According to DFT-r2SCAN, Ni₄Fe₅ (I4/mmm) has a colour CIELAB (L*) of 83, a colour CIELAB (a*) of 0.00, a colour CIELAB (b*) of 3 and a colour CIELAB (C*) of 3.

At the DFT-r2SCAN level, La2Au3InGe4 (P-4m2) shows a colour CIELAB (L*) of 80, a colour CIELAB (a*) of 0.00, a colour CIELAB (b*) of 0.00 and a colour CIELAB (C*) of 0.00.

At the DFT-r2SCAN level, Rh2IrS6 (C2/m) shows a colour CIELAB (L*) of 75, a colour CIELAB (a*) of -3, a colour CIELAB (b*) of -2 and a colour CIELAB (C*) of 3.

At the DFT-r2SCAN level, Mg2Rh3Ga (Cmmm) shows a colour CIELAB (L*) of 77, a colour CIELAB (a*) of 0.00, a colour CIELAB (b*) of 2 and a colour CIELAB (C*) of 2.

According to DFT-r2SCAN, NiPrP (P6₃/mmc) has a colour CIELAB (L*) of 65, a colour CIELAB (a*) of 2, a colour CIELAB (b*) of 6 and a colour CIELAB (C*) of 7.

At the DFT-r2SCAN level, ZnNbZr₆ (Fmmm) shows a colour CIELAB (L*) of 82, a colour CIELAB (a*) of 1, a colour CIELAB (b*) of 3 and a colour CIELAB (C*) of 3.

According to DFT-r2SCAN, Fe₄WNb (F-43m) has a colour CIELAB (L*) of 82, a colour CIELAB (a*) of -1, a colour CIELAB (b*) of 2 and a colour CIELAB (C*) of 2.

According to DFT-r2SCAN, Al₄RhCaSi₂ (P4/mmm) has a colour CIELAB (L*) of 77, a colour CIELAB (a*) of -1, a colour CIELAB (b*) of 1 and a colour CIELAB (C*) of 1.

At the DFT-r2SCAN level, Tl₃Rh₂Ca₂ (C2/m) shows a colour CIELAB (L*) of 77, a colour CIELAB (a*) of 2, a colour CIELAB (b*) of 1 and a colour CIELAB (C*) of 2.

According to DFT-r2SCAN, SnPd₁₂Sb₃ (P4/mmm) has a colour CIELAB (L*) of 85, a colour CIELAB (a*) of 1, a colour CIELAB (b*) of 4 and a colour CIELAB (C*) of 4.

At the DFT-r2SCAN level, YAsO (Imm2) shows a colour CIELAB (L*) of 76, a colour CIELAB (a*) of -5, a colour CIELAB (b*) of 8 and a colour CIELAB (C*) of 9.

At the DFT-r2SCAN level, Y3Au3Ga8 (C2/m) shows a colour CIELAB (L*) of 81, a colour CIELAB (a*) of -1, a colour CIELAB (b*) of 1 and a colour CIELAB (C*) of 2.

According to DFT-r2SCAN, In₂Ba₃Si₄ (C2/m) has a colour CIELAB (L*) of 74, a colour CIELAB (a*) of 2, a colour CIELAB (b*) of -4 and a colour CIELAB (C*) of 4.

At the DFT-r2SCAN level, Co₈Sc (I4/mmm) shows a colour CIELAB (L*) of 81, a colour CIELAB (a*) of 1, a colour CIELAB (b*) of 1 and a colour CIELAB (C*) of 2.

According to DFT-r2SCAN, Zn₄CaGe₃ (P4/mmm) has a colour CIELAB (L*) of 78, a colour CIELAB (a*) of 1, a colour CIELAB (b*) of -4 and a colour CIELAB (C*) of 4.

According to DFT-r2SCAN, Nb₄IrS₈ (P6₃/mmc) has a colour CIELAB (L*) of 69, a colour CIELAB (a*) of -3, a colour CIELAB (b*) of 1 and a colour CIELAB (C*) of 3.